Calculated properties

AuCu3-type UAl3
functional: DFT-PBE
spin moment of U: 2.05 μB